Computed values

compound  symmetry  case  functional  remark  result
monoclinic Cu₂Ge₃O₈  C2/m  -  HSE06  not the ground state  maximum zone-centre phonon frequency ω_max of the modelled cell 751.2 1/cm
orthorhombic FrAuS  Cmcm  -  GGA-PBEsol  -  maximum zone-centre phonon frequency ω_max of the modelled cell 339.2 1/cm
tetragonal Nb₂Ru  P4/mmm  -  MACE-MPA-0 (machine-learned potential)  -  maximum zone-centre phonon frequency ω_max of the modelled cell 247.9 1/cm
trigonal Ba₃CaFe₂O₉  P-3m1  -  r²SCAN  not the ground state  maximum zone-centre phonon frequency ω_max of the modelled cell 738.4 1/cm; largest on-site spin moment 2.426 μ_B
orthorhombic Ti₂WPd  Immm  -  EAM (force field)  -  maximum zone-centre phonon frequency ω_max of the modelled cell 253.3 1/cm
monoclinic LiCuIn₂TeSe₃  Cm  -  GGA-PBEsol  -  maximum zone-centre phonon frequency ω_max of the modelled cell 358.7 1/cm; formation energy referenced to the I-42m phases of LiCuIn₂Te₄ and LiCuIn₂Se₄ 6.417 meV per atom
cubic YbAgSb  F-43m  -  r²SCAN  -  maximum zone-centre phonon frequency ω_max of the modelled cell 143.0 1/cm
tetragonal Ca₂AuSb  I4/mmm  -  SOGGA  -  maximum zone-centre phonon frequency ω_max of the modelled cell 228.4 1/cm
SiSSe  Cc  -  r²SCAN  -  maximum zone-centre phonon frequency ω_max of the modelled cell 522.2 1/cm
tetragonal PtNiRu₂  P4/mmm  -  PET-OMat-S (machine-learned potential)  -  maximum zone-centre phonon frequency ω_max of the modelled cell 232.3 1/cm
eta-Mn₃N₂  I4/mmm  ε_biax = -1.5% in the (001) plane  PET-OMat-S (machine-learned potential)  -  maximum zone-centre phonon frequency ω_max of the modelled cell 552.1 1/cm; E_strain 4.994 meV per atom; avg. in-plane stress (+ = tension) -6.018 GPa
monoclinic SrTlGaP₂  C2/m  -  GGA-PBEsol  doubtful: it relaxed to a cell whose proportions differ from the given one's by over 8%  maximum zone-centre phonon frequency ω_max of the modelled cell 309.1 1/cm; formation energy referenced to the R-3m phases of SrGa₂P₂ and SrTl₂P₂ -3.284 meV per atom
orthorhombic ZrS  Cmcm  -  MACE-MPA-0 (machine-learned potential)  -  maximum zone-centre phonon frequency ω_max of the modelled cell 332.3 1/cm
hexagonal Ir₂PbGe  P-6m2  -  GGA-PBEsol  -  maximum zone-centre phonon frequency ω_max of the modelled cell 218.4 1/cm; formation energy referenced to the P63/mmc phases of IrPb and IrGe 67.68 meV per atom
ZnPd3Cu4  Im-3m  -  PET-OMat-S (machine-learned potential)  -  maximum zone-centre phonon frequency ω_max of the modelled cell 238.2 1/cm
orthorhombic Ta₂Al₃Sn  Fmmm  -  PET-OMat-S (machine-learned potential)  -  maximum zone-centre phonon frequency ω_max of the modelled cell 345.7 1/cm